DFT results

Nd2Tb4O8(O2) (C2/m) / r2SCAN / volume 14.1 Å³ per atom
Rb₂RuO₄ (rubidium ruthenate) (Pnma, No. 62) / HSE06 / calculated least direct gap 2.69 eV
Cu₄Mn₃FeIn₈O₂₀ (Pmm2, No. 25), element: Mn / PBEsol+U+V / mean U by linear response 7.21 eV / mean V to the ligands by linear response 1.28 eV / d share of the valence-band top by PBEsol+U+V 75 %
WN2O7 (P21) / r²SCAN+rVV10 / calculated band gap 1.81 eV
Ag₂SiO₃(O₂) (C2/m, No. 12) / r2SCAN / volume 16.9 Å³ per atom
CoOF (cobalt oxyfluoride) (P2₁/m, No. 11) / r²SCAN+U+rVV10 / energy of formation -1.42 eV per atom
Zr₃BN₅ (P2₁/m, No. 11) / r2SCAN / energy of formation -1.62 eV per atom
La2MoO5 (Pnma) / r2SCAN / calculated band gap 0.90 eV
MgGe2VO6 (R-3) / r²SCAN+U / volume 9.9 Å³ per atom
Mn6Fe2W3O18 (P1) / r²SCAN+U / largest atomic moment 4.13 μB / magnetisation 0.70 T / lead of parallel spins over the best other order -87 meV per magnetic atom
ScMo₃Mn₂Ru₆Ga₄ (R3̄m, No. 166), (011̄2) slab / r2SCAN / surface energy 2.10 J/m²
RaBaCaIrO6 (F-43m) / r2SCAN / energy of formation -2.37 eV per atom
Bi₂CuCoO₆ (P1, No. 1) / r²SCAN+U+rVV10 / volume 12.6 Å³ per atom
BaGe₂NbN₅ (R3m, No. 160) / r²SCAN+rVV10 / net moment 0.00 μB per atom
LaYTiO5 (Pnma) / PET-MAD, harmonic, on a structure that the potential relaxed and DFT didn't / lowest optical phonon at Γ (negative if imaginary) by a learned potential 65 cm⁻¹ / highest phonon at Γ without the LO shift by a learned potential 812 cm⁻¹ / lowest phonon among the waves that double the cell (negative if imaginary) by a learned potential 47 cm⁻¹ / most imaginary phonon (negative, or 0 if there is none) by a learned potential 0 cm⁻¹ / top of the phonon spectrum by a learned potential 830 cm⁻¹ / mean phonon frequency by a learned potential 327 cm⁻¹
Th3IrO4H5 (P4/mbm) / the RPA on the volume (on r²SCAN's orbitals) / volume by the RPA 11.34 Å³ per atom
Li₂Hf₂RhPtAlSn (R3m, No. 160), (112̄0) slab / r2SCAN / work function 3.33 eV
CoNi2Cu2 (R-3m), double counting: fixed, bands: r2scan, kelvin: 600 / r²SCAN+DMFT at 600 K with a fixed double counting, paramagnetic / paramagnet's gap by DMFT 0.0 eV
Cs₄MgTl₄Sn₈ (Immm, No. 71) / r2SCAN / density 4.85 g/cm³ / energy above competing phases 49 meV/atom / cohesive energy 2.46 eV/atom
Bi₂Pt₃S₆ (P3̄m1, No. 164) / r²SCAN+rVV10 / volume 21.8 Å³ per atom
TaNb₂O₅ (P1, No. 1) / r2SCAN / density 7.18 g/cm³ / energy above competing phases 4 meV/atom / cohesive energy 7.10 eV/atom
LiCuMg₃Ni₃O₈ (R3̄m, No. 166) / r²SCAN+U / shear modulus 112 GPa / Young's modulus 278 GPa
Ag₃W₂O₈ (C2/m, No. 12) / HSE06 / calculated band gap 1.69 eV
MgMnScO4 (R-3m) / r²SCAN+U (remark: the magnetic order is undecided) / largest atomic moment 3.21 μB / magnetisation 0.00 T